DFT results

DD-PBE0 on HSE06 geometries gives a $\mathrm{Au_{Ge}}$ center in diamond-cubic Ge (at the measured lattice, charge 0, spin 1/2, about Cs symmetry, nucleus: Ge with 4 Ge at 2.44 to 2.45 Å, 2.44 Å from the atom with the most spin, mean of 2 alike) (remark: sensitive to the k-mesh; rough, as it's sensitive to the k-mesh; the isotropic part lacks core polarization) an a$_{iso}$(⁷³Ge) of -6.24 MHz and an anisotropic ⁷³Ge hyperfine coupling constant b (A∥ = a + 2b) of -2.15 MHz.

r²SCAN+rVV10//rev-vdW-DF2 gives the reaction NiCp(NO)(g) + 23/2 O3(g) → Ni(s) + 5 CO2(g) + 1/2 N2(g) + 23/2 O2(g) + 5/2 H2O(g) (remark: this method missed its lab check, putting depositions too far uphill) an electronic energy of reaction of -47.10 eV, a reaction Gibbs energy at 200 °C with all gaseous species at partial pressures of 1 bar of -51.68 eV, a reaction Gibbs energy at 300 °C with all gaseous species at partial pressures of 1 bar of -52.68 eV and a reaction Gibbs energy at 400 °C with all gaseous species at partial pressures of 1 bar of -53.66 eV.